Calculations on a sheet of GaSe with HSE06@PBE yield an E_vac − E_VBM of 6.31 eV.

Calculations on a two-dimensional crystal of BrO3 with GGA-PBEsol yield an E_vac − E_VBM of 8.12 eV.

Calculations on a two-dimensional crystal of SeSn (-2% in-plane biaxial strain) with GGA-PBEsol yield an E_vac − E_VBM of 3.99 eV.

Calculations on a two-dimensional crystal of SSb2SeTe (+4.5% in-plane biaxial strain) with DFT-LDA (remark: doubtful) yield an E_vac − E_VBM of 5.42 eV.

Calculations on a two-dimensional crystal of Te2W with HSE06@PBE yield an E_vac − E_VBM of 4.83 eV.

Calculations on a sheet of W3MoS8 (+1% uniaxial strain in its plane, at right angles to a shortest lattice vector) with HSE06@PBE yield an E_vac − E_VBM of 5.93 eV.

Calculations on a two-dimensional crystal of SSeW (-1.6% in-plane biaxial strain) with HSE06@PBE (remark: doubtful) yield an E_vac − E_VBM of 5.93 eV.

Calculations on a two-dimensional crystal of S2Se4Sn3 with GGA-PBEsol (remark: doubtful) yield an E_vac − E_VBM of 6.22 eV.

Calculations on a two-dimensional crystal of ordered Hf0.4Zr0.6S2 (-2.4% in-plane biaxial strain) with r²SCAN yield an E_vac − E_VBM of 6.59 eV.

With HSE06@PBE, we obtain for a sheet of As2Te3 an E_vac − E_VBM of 4.95 eV.

With WC, we obtain for a sheet of Sc2Pb2S5 an E_vac − E_VBM of 6.21 eV.

Calculations on a sheet of SnGeSe2 (+2.4% biaxial strain in its plane) with HSE (remark: doubtful) yield an E_vac − E_VBM of 5.37 eV.

Calculations on a sheet of ZrSnS4 with r²SCAN yield an E_vac − E_VBM of 6.86 eV.

Calculations on a two-dimensional crystal of Ca2OSe6Sn with PBE+D3 (remark: doubtful) yield an E_vac − E_VBM of 6.02 eV.

With GGA-PBEsol, we obtain for a two-dimensional crystal of CdSe2Sn (at the lattice parameters of SnHgSe2) (remark: doubtful) an E_vac − E_VBM of 5.47 eV.

With PW91, we obtain for a two-dimensional crystal of GeSe (-1% in-plane biaxial strain) an E_vac − E_VBM of 4.61 eV.